{"compound": "Ba2MnTiO6", "space_group": "R-3m", "system": "300 K", "method": "r2SCAN+U", "κ_L along a in a single 100 nm grain [W m⁻¹ K⁻¹]": 3.5, "lattice thermal conductivity along the b axis within a single 100 nm grain [W m⁻¹ K⁻¹]": 3.5, "intragrain lattice thermal conductivity along c for a grain size of 100 nm [W m⁻¹ K⁻¹]": 4.1}
{"compound": "NiCrTiS4", "space_group": "Imma", "system": "at 300 K", "method": "r2SCAN meta-GGA", "remark": "metallic, and in good metals electrons carry most of the heat; the lattice part leaves out scattering by electrons, so may be too high", "κ_L along a in a single 100 nm grain [W m⁻¹ K⁻¹]": 3.7, "lattice thermal conductivity along the b axis within a single 100 nm grain [W m⁻¹ K⁻¹]": 4.4, "intragrain lattice thermal conductivity along c for a grain size of 100 nm [W m⁻¹ K⁻¹]": 2.8}